- Pb3S2Br2 (1 1 0) surface (C2/m), 8.0 Å film: r2SCAN γ_surf 0.2 J/m²
- Nb3Au (Pm-3n), La substituting for Nb, 8.33% La: r2SCAN+SOC density of states within about 0.4 eV of the Fermi energy 0.962 states/eV per atom